Calculated properties

PBEsol predicts that Zr$_3$TeSe$_2$ (space group R32, #155) has a transverse speed of sound in a polycrystal of 3.102 km/s and an elastic Debye temperature of 373.0 K.
SevenNet-l3i5+D3(BJ) (machine-learned potential) predicts that Be2Zn2Te3S (space group Pm) has a transverse speed of sound in a polycrystal of 2.145 km/s and an elastic Debye temperature of 251.9 K.
PBEsol predicts that BeHg$_2$S$_3$ (space group Imm2, #44) has a transverse speed of sound in a polycrystal of 1.928 km/s and an elastic Debye temperature of 234.1 K.
PBEsol predicts that ScNb$_2$Mn$_3$ (space group P4/mmm, #123) has a transverse speed of sound in a polycrystal of 3.007 km/s and an elastic Debye temperature of 413.3 K.
HISS gives AgSr$_2$LaSe$_4$ (space group P2/m, #10) a transverse speed of sound in a polycrystal of 2.125 km/s and an elastic Debye temperature of 230.4 K.
PBEsol gives WGeSi (space group I4mm) a transverse speed of sound in a polycrystal of 3.874 km/s and an elastic Debye temperature of 526.0 K.
HSE06 gives TaV2Mn (space group Immm) a transverse speed of sound in a polycrystal of 3.158 km/s and an elastic Debye temperature of 440.1 K.
MACE-MPA-0 (machine-learned potential) gives Zr$_6$Mn$_2$FeRh$_3$ (space group Cmmm, #65) a transverse speed of sound in a polycrystal of 2.483 km/s and an elastic Debye temperature of 322.9 K.